Computed values

Calculations on the surface reaction CCCCC* → CCC* + C2* on η2 CuAl(001) (Al/Cu termination, b < c < a setting) with rev-vdW-DF2 (remark: this method missed its lab check; the barrier may be far too high, as the path may not begin at the reactant's lowest pose) yield an activation energy (Ea) relative to the adsorbed reactant state of 1.74 eV. With ωB97X-D3(BJ), we obtain for the activated complex in the gas-phase protolytic reaction between SiI2(CH3)2 and HI that yields SiI3CH3 and CH4 (singlet PES) a d(H–C) of the forming bond of 1.22 angstrom and a Mayer bond order of the forming H-C bond of 0.52. With optB86b-vdW on r2SCAN geometries, we obtain for Ti on Zr's site in ZrC (Fm-3m) (remark: not checked against measurements) a dissolution energy of Ti with elemental bulk Ti and Zr as reference states of 0.59 eV. With r2SCAN+rVV10, we obtain for a freestanding (110)-oriented ZrO2 thin film 8 cation layers thick, cut from the ferroelectric orthorhombic Pca2_1 phase (polar c axis, 1 × (3 O → 2 N) per 37 Å² cell on each surface) (remark: not checked against measurements) a film-center polar displacement along the bulk polar direction divided by the bulk polar displacement of 77 % and an in-plane cation–anion polar displacement magnitude δ∥ at the film center of 0.222 angstrom. Calculations on AlAs (F-43m) at a substitutional Ge doping level of 6.8×10²⁰ cm⁻³ (As-site dopant fraction x = 3.12%) (regularly spaced neutral dopants, constrained to the pristine r2SCAN cell, no SO coupling) with TASK on r2SCAN geometries (remark: the same calculation in HSE06 missed its lab check) yield a calculated energy gap change of the dopant-free host with an equal number of holes in a homogeneous neutralizing background of 0.028 eV, an optical effective mass m*_opt of the dopant-free host with as many holes and a uniform neutralizing background of 0.557 m₀ and an unscreened plasma energy of the undoped host at the same hole concentration with a jellium background of 1.30 eV. Calculations on an O atom (bonded to N, and to Si of the surface) of intact adsorbed N2O on bare β-Si3N4(0001) (coverage 0.67 per nm²) with r2SCAN ΔSCF on r2SCAN+rVV10 geometries (remark: not checked against measurements; the surface is metastable, as it has a lower form; less sure, as electrons probably drifted into a level that the hole pulls down) yield a chemical shift ΔEb of the oxygen 1s binding energy relative to oxygen bonded to nitrogen in N2O vapour of -3.09 eV and a final-state term of ΔBE(O 1s) vs. gas-phase N2O (reference O bonded to N) of -2.80 eV. With HSE06 ΔSCF, we obtain for an N atom (bonded to 1 Si at 1.89 Å and 3 Ga at 1.97 to 1.98 Å; bonded to the added Si; 1.6 Å into the GaN from the interface at the Ga face (0001) of GaN) at a Ga dangling bond (backed by three N) with Si in place of the Ga (charge 0; 0.7 Å into the GaN from the interface at the Ga face (0001) of GaN) in a stack of Al2SiO5 on (0001)-oriented GaN (remark: atoms' shifts narrowly missed their lab check; one small model of the interface) a N 1s chemical shift relative to the same atom in the absence of the defect of 0.14 eV. Calculations on the reaction Si-O + HBr → Si-Br + H-O of one molecule with one Si-O bond in amorphous phase of MgSiO3 (at one 1.64 Å bond of the attacked SiO4 unit, selected for low transition-state energy, the leaving O bound to 1 Si and 2 Mg at 116° and 134° from the bond) with r2SCAN on r2SCAN+rVV10 geometries (remark: the same calculation in r2SCAN+rVV10 missed its lab check on reaction energies; a learned potential made the glass; other bonds change too; the search is unsure in glasses with a metal) yield a ΔEr with respect to the isolated gas molecule and the empty glass host (exothermic if < 0) of 1.23 eV.